Formula, Space group, Theory, Result
GaLaPt₂, Pnma, r²SCAN, volume 19.8 Å3/atom
CeRbS₃Zn, Cmcm, r²SCAN+rVV10 shifted to the HSE06 gap, refractive index for 589 nm light polarised parallel to the a-axis 2.10; RI at 589 nm (along b) 1.98; index of refraction along c at a wavelength of 589 nm 2.09
BaCaRu2O8, R-3, r²SCAN, total magnetic moment per atom 0.00 Bohr magnetons per atom
CaCuSn₂Zn, I4̄m2, r²SCAN, reflectance at 450 nm 56 %; reflectance at 550 nm 48 %; reflectance at 633 nm 47 %; reflectance at 650 nm 46 %